First-principles data

BCu2LaS4(10-14) surface [P3121] by r²SCAN → surface formation energy 0.65 J/m²
Ta9Ir8AuGa2Ge7 [Imm2], (031) surface by r²SCAN (remark: may be polar) → surface formation energy 2.17 J/m²
N5TiVZn3(011) surface [P21] by r²SCAN → surface formation energy 1.65 J/m²
Si6Ta2W(103) surface [I4/mmm] by r2SCAN+rVV10 → surface formation energy 2.51 J/m²